{"compound": "elemental silicon", "space_group": "Fd-3m", "system": "La interstitial at the interstitial-type Frank partial dislocation, Burgers vector 1/3⟨111⟩, line along ⟨110⟩, fault plane (111), core structure: 5/7 ring, with every atom fourfold, one defect per 15.4 Å of line", "method": "r2SCAN", "remark": "not checked against measurements", "+1/0 charge-state transition energy in the bulk crystal, away from the dislocation, referenced to the bulk valence band edge [eV]": 0.43, "0/-1 charge-state transition energy in the bulk crystal, away from the dislocation, referenced to the bulk valence band edge [eV]": 0.70}
{"compound": "aluminium nitride", "space_group": "P63mc", "system": "gallium on the aluminum sublattice at a threading screw dislocation with b = [0001], Burgers vector b = [0001], ξ ∥ [0001], most stable core structure found, defect spacing of 10.0 Å along the dislocation line", "method": "r2SCAN", "remark": "not checked against measurements", "Fermi level above the bulk VBM at which the defect at the core changes between charge states 0 and -2 [eV]": 3.10}
{"compound": "gallium(III) arsenide", "space_group": "F-43m", "system": "C_As substitutional defect at a 30° Shockley partial with Ga core, Burgers vector 1/6⟨112⟩, line along ⟨110⟩, glide plane (111), core structure: glide set, with its core atoms paired along the line, one defect per 16.0 Å of line", "method": "r2SCAN", "remark": "not checked against measurements; includes the potential of a charged line, which depends on the cell", "Fermi level above the bulk VBM at which the defect at the core changes between charge states +1 and -1 [eV]": 0.51}
{"compound": "C", "space_group": "Fd-3m", "system": "As on C's site at the Lomer edge dislocation, Burgers vector 1/2⟨110⟩, line along ⟨110⟩, glide plane (001), core structure: 5/7 ring, one defect per 10.1 Å of line", "method": "r2SCAN", "remark": "not checked against measurements; the crystal between the cell's cores is strongly sheared", "Fermi level above the bulk VBM at which the defect at the core changes between charge states +1 and 0 [eV]": 2.20, "Fermi level above the bulk VBM at which the defect at the core changes between charge states 0 and -1 [eV]": 3.15, "+1/0 charge-state transition energy in the bulk crystal, away from the dislocation, referenced to the bulk valence band edge [eV]": 4.22}
{"compound": "gallium(III) nitride", "space_group": "P63mc", "system": "substitutional O on the N site at a mixed-type threading dislocation with b = a + c, slip vector 1/3⟨11-23⟩, slip plane (1-100), line sense [0001], minimum-energy core found, single defect in a cell 10.4 Å long along the line", "method": "r2SCAN", "remark": "not checked against measurements", "Fermi level above the bulk VBM at which the defect at the core changes between charge states +1 and -1 [eV]": 1.82}